DFT results

- Si₂Ge-back-bonded Ge dangling bond near the interface of SiO2 with strain-free Si0.25Ge0.75(001), 1.4 Å into the Si0.25Ge0.75 from interface 1, total charge 0, reaction: Ge• + H2O → Ge-OH + H: r2SCAN (remark: one path at one site in one model; the released atom ends up bonded, not free; not checked against measurements) ΔEIS vs. DB⁰ + H2O(g) -0.07 eV, ΔETS vs. DB⁰ + H2O(g) 1.39 eV, ΔEFS vs. DB⁰ + H2O(g) 0.43 eV
- Si dangling bond (backed by two Si and one O) near the interface of SiO2 on Si(001) (model 3), 0.7 Å into the Si from interface 2, total charge 0, reaction: Si• + H2O → Si-OH + H: r2SCAN (remark: one path at one site in one model; the released atom ends up bonded, not free; an end point may not be fully relaxed; not checked against measurements) ΔEIS vs. DB⁰ + H2O(g) 0.85 eV, ΔETS vs. DB⁰ + H2O(g) 0.91 eV, ΔEFS vs. DB⁰ + H2O(g) -0.13 eV
- threefold-coordinated Ge atom bonded to two Ge and one O, close to the GeO2/Ge(001) interface, 0.9 Å into the Ge from interface 1, total charge 0, reaction: Ge• + H2O → Ge-OH + H: RPBE (remark: one path at one site in one model; the released atom ends up bonded, not free; an end point may not be fully relaxed; the path dips below its start; not checked against measurements) ΔEIS vs. DB⁰ + H2O(g) 0.78 eV
- a C dangling bond (backed by three Si) near the interface of SiO2 on the polar faces of 4H-SiC, 0.8 Å into the 4H-SiC from interface 2, the C face, (000-1), of 4H-SiC against SiO2, total charge 0, reaction: C• + H2O → C-OH + H: RPBE (remark: one path at one site in one model; the released atom ends up bonded, not free; an end point may not be fully relaxed; the path dips below its start; not checked against measurements) ΔEIS vs. DB⁰ + H2O(g) 0.24 eV
- threefold-coordinated Si atom bonded to two Ge and one Si close to the interface between a HfO2/SiO2 bilayer and Si0.75Ge0.25(001) epitaxially strained to Si, 0.6 Å into the Si0.75Ge0.25 from interface 4, the lower (001) face of Si0.75Ge0.25 against SiO2, total charge 0, reaction: Si• + H2O → Si-OH + H: HISS (remark: one path at one site in one model; the released atom ends up bonded, not free; may include a change elsewhere in the stack; not checked against measurements) ΔEIS vs. DB⁰ + H2O(g) 0.15 eV, ΔETS vs. DB⁰ + H2O(g) 1.48 eV, ΔEFS vs. DB⁰ + H2O(g) -0.01 eV
- trivalent silicon defect bonded to three Si atoms near the interface of HfO2/SiO2 on Si(001), 0.6 Å into the Si from interface 4, the lower (001) face of Si against SiO2, total charge 0, reaction: Si• + H2O → Si-OH + H: r2SCAN (remark: one path at one site in one model; the released atom ends up bonded, not free; not checked against measurements) ΔEIS vs. DB⁰ + H2O(g) -0.07 eV, ΔETS vs. DB⁰ + H2O(g) 1.06 eV, ΔEFS vs. DB⁰ + H2O(g) 0.18 eV